chlorine-passivated (2×1) reconstruction of the silicon (001) surface, outside the reaction site, reaction SiH2I2(g) → SiH2I* + I* (dissociative adsorption) at the two atoms of one dimer (bare Si and bare Si), surface cell area 2.36 nm² by r2SCAN+rVV10 → difference in zero-point energy between the transition state and the adsorbed state -0.01 eV, zero-point energy correction to the transition-state energy relative to the separated reactants 0.00 eV, ΔZPE_ads before reaction 0.01 eV, zero-point vibrational energy (ZPVE) correction to the reaction energy of the product relative to the separated reactants 0.04 eV
hydroxylated low-cristobalite SiO₂(101) with 4.9 non-geminal silanols per nm², etch step (*O)3SiF + HF(g) → (*O)2SiF2 + *OH (HF breaking the Si-O back bond, with a neighbouring group of the surface as the proton's relay), surface unit cell of 1.63 nm² by r2SCAN+rVV10 → ZPVE correction to the activation barrier from the adsorbed state 0.00 eV, zero-point energy correction to the transition-state energy, relative to the separated reactants 0.10 eV, zero-point energy correction to the pre-reaction adsorption energy 0.1 eV, zero-point vibrational energy correction to the reaction energy, separated reactants to product 0.11 eV